DFT results

| Compound | Space group | Theory | Volume [Å³ per atom] |
|---|---|---|---|
| SrCa3N (strontium calcium nitride) | R3m | r2SCAN meta-GGA | 32 |